Within r2SCAN meta-GGA, orthorhombic Ti2TaPd3Ge3 in Amm2, #38 (biaxially strained by -1.5% in the (100) plane) is found to have a cell volume per atom of 15.4 Å³ per atom.
c-BP was studied in DFT (PBE), where its hole eff. mass (directional harmonic avg.) equals 0.280 m_e.